Simulation summary

pristine copper (111) substrate, surface Cu atom (bonded to 2 H and 9 Cu; 0.1 Å above the adsorbate-free surface's top heavy atom) beside the adsorbed product of the step SiH2* → SiH* + H* (earlier: SiH4 dissociates at its bond to H, then the fragment gives H to the face), areal coverage of 1.14 per square nanometer by PBEsol ΔSCF on r2SCAN+rVV10 geometries (remark: its lab check passed, but had no case like this; the product may have lower forms) → core-level Cu 2p3/2 binding energy (from the Fermi level, calibrated to one measured line) 932.87 eV, core-level Cu 2p3/2 binding-energy shift (relative to the substrate's own line) 0.06 eV